DFT results

Formula & Case & Functional & Remark & Result \\
\hline
polar orthorhombic (Pca21) ZrO2 & (111) film at +2% biaxial strain & r2SCAN+rVV10 & - & mean net Bader charge of Zr 2.69 e; mean net Bader charge of O -1.35 e \\
amorphous oxide of Ga and Zn in the atomic ratio 1:5 & Zn atom (bonded to 4 O; to 3 O without the defect; 2.67 Å from the defect) at an O vacancy (charge +2; the missing O was bonded to 1 Ga and 2 Zn; nearest metals Zn at 2.3 Å, Zn at 2.6 Å, Zn at 2.7 Å, Zn at 2.7 Å and Ga at 3.1 Å) & r2SCAN & such values missed their lab check; a learned potential made the glass; includes a lasting rearrangement of the glass & ⁶⁷Zn quadrupolar coupling constant C_Q 25.3 MHz; η$_Q$ 0.73 \\
a-InGaZnO$_4$ & In atom (neighbours O at 2.01, 2.11, 2.16 and 2.30 Å; H at 1.75 Å; nearest metal Ga at 3.01 Å; 1.75 Å from the defect) at an O vacancy holding one H (charge -1; as H on metal; the missing O was bonded to 3 In and 1 Zn; nearest metals Zn at 1.6 Å, In at 2.0 Å, In at 2.3 Å, In at 2.5 Å and Ga at 3.6 Å) & LAK on r2SCAN geometries & such values missed their lab check, which had only other elements; a learned potential made the glass; metals trap two of the electrons, and in HSE06 such forms are almost never as stable as charge +1 & indium-115 quadrupolar coupling C_Q -278 MHz; η$_Q$ 0.41 \\
chlorinated α-Al2O3(0001), with 5.1 terminal Cl and 5.1 bridging OH per nm² & - & PBEsol ΔSCF on r2SCAN+rVV10 geometries & its lab check passed, but had no case like this & O 1s binding energy (interior line, about 6 Å deep, referenced to the vacuum level, calibrated to one measured line) 538.04 eV \\
monoclinic gallium(III) oxide & interstitial N (N$_\text{i}$), charge +2, spin 1/2, about C1 symmetry, nucleus: N with 2 O at 1.30 to 1.35 Å and 1 Ga at 1.98 Å, part of the defect and with the most spin & HSE06 & - & ¹⁴N HFC principal value A$_{ii}$ (lowest in magnitude) 4.46 MHz; ¹⁴N A-tensor eigenvalue of intermediate magnitude 5.46 MHz; ¹⁴N HFC tensor principal value of greatest magnitude 124 MHz; core-polarization contribution to the ¹⁴N isotropic hyperfine coupling constant -39.1 MHz \\
gas-phase dissociative electron attachment e⁻ + GeMe3(vinyl) → GeMe2(vinyl)⁻ + CH3 & - & CCSD(T)//ωB97X-D3(BJ) & not checked against measurements & thermodynamic energy threshold E$_{thr}$ at 0 K 2.04 eV \\
gaseous ReH2 & name: rhenium dihydride & PBE0-D3(BJ)//ωB97X-D3(BJ) & a ground state's spin is unsure & electronic energy of the quartet relative to the sextet 0.25 eV \\
N(CH$_3$)$_2$_ad on the Si-terminated (112) facet of tetragonal MoSi$_2$ in the presence of 15.7 preadsorbed silicon atoms per nm² & 1.65 nm² surface supercell & rev-vdW-DF2 & the surface itself rearranges; the layer rearranges into a lower form than its reference; the search may have missed a lower arrangement of the layer; the layer is metastable & minimum bond length from adsorbed-species nitrogen to surface silicon 1.73 Å; length of the longest C-H bond within the adsorbed species 1.11 Å; C-N bond length of the adsorbed species 1.46 Å \\